H at the Σ3 (112)[1-10] symmetric tilt grain boundary in fcc Ir (one solute atom per 0.72 nm²) was studied in r²SCAN (remark: not checked against measurements), where its E_seg^FS of an interstitial solute from bulk Ir, solute kept at its as-cleaved position (negative = bound) equals -1.72 eV.
Within r²SCAN, C at the Ir(111)/TiN(111) coincidence interface with N-terminated TiN (Γ = 1/1.02 atoms/nm², 16:13 interface supercell, twisted by 13.9°, TiN lattice strained 0.8% and 0.8%) (remark: not checked against measurements; an idealized interface, with no sites tried inside the TiN) is found to have a fracture-surface segregation energy of an interstitial solute relative to bulk Ir, solute on the TiN side (negative if bound) of -1.65 eV.